* InCuPd14 (space group Amm2): r²SCAN ⟨V_Bader⟩(Pd) 15.3 Å3, ⟨V_Bader⟩(Cu) 11.8 Å3, ⟨V_Bader⟩(In) 14.1 Å3
* Ga2PdMg6 (space group P-62m): r²SCAN ⟨V_Bader⟩(Mg) 7.4 Å3, ⟨V_Bader⟩(Pd) 45.0 Å3, ⟨V_Bader⟩(Ga) 41.0 Å3
* Zr2Sb (space group Pnma): r²SCAN ⟨V_Bader⟩(Zr) 18.7 Å3, ⟨V_Bader⟩(Sb) 30.8 Å3
* Zn3PtCa3 (space group C2/m): r²SCAN ⟨V_Bader⟩(Ca) 15.8 Å3, ⟨V_Bader⟩(Pt) 31.3 Å3, ⟨V_Bader⟩(Zn) 28.6 Å3
* Cr2Ni9Ga (space group P4/mmm): r²SCAN ⟨V_Bader⟩(Cr) 9.7 Å3, ⟨V_Bader⟩(Ni) 11.3 Å3, ⟨V_Bader⟩(Ga) 10.9 Å3
* Sc4SeS4 (space group C2/m): r²SCAN ⟨V_Bader⟩(Sc) 10.6 Å3, ⟨V_Bader⟩(Se) 27.8 Å3, ⟨V_Bader⟩(S) 28.2 Å3
* In3KO2F6 (space group P-3m1): r²SCAN ⟨V_Bader⟩(K) 20.2 Å3, ⟨V_Bader⟩(In) 12.1 Å3, ⟨V_Bader⟩(O) 17.3 Å3, ⟨V_Bader⟩(F) 16.6 Å3
* Ca6Mg7 (space group R-3m): r²SCAN ⟨V_Bader⟩(Ca) 22.8 Å3, ⟨V_Bader⟩(Mg) 38.0 Å3
* CuSc3 (space group Cmcm): r²SCAN ⟨V_Bader⟩(Sc) 17.0 Å3, ⟨V_Bader⟩(Cu) 30.9 Å3
* Ga2Fe2CaC (space group P4/mmm): r²SCAN ⟨V_Bader⟩(Ca) 12.9 Å3, ⟨V_Bader⟩(Fe) 11.8 Å3, ⟨V_Bader⟩(Ga) 18.8 Å3, ⟨V_Bader⟩(C) 11.8 Å3
* ZnNiCo2C (space group P4/mmm): r²SCAN ⟨V_Bader⟩(Co) 10.7 Å3, ⟨V_Bader⟩(Ni) 10.8 Å3, ⟨V_Bader⟩(Zn) 12.1 Å3, ⟨V_Bader⟩(C) 8.0 Å3
* Al2Cu3Pt3 (space group Pmmm): r²SCAN ⟨V_Bader⟩(Pt) 20.5 Å3, ⟨V_Bader⟩(Cu) 11.5 Å3, ⟨V_Bader⟩(Al) 5.6 Å3